* ordered Al0.5Ga1.5O3 [Cm]: GFN1-xTB (tight binding) volume 11 Å³ per atom